When Ba on Ge's site in rutile GeO2 [P42/mnm] is calculated with r²SCAN (remark: this charge state isn't settled), the nearest-neighbor Ba-O distance (charge state +1) is 2.05 Å and the magnitude of the Ba displacement from its lattice site for defect charge +1 is 0.57 Å.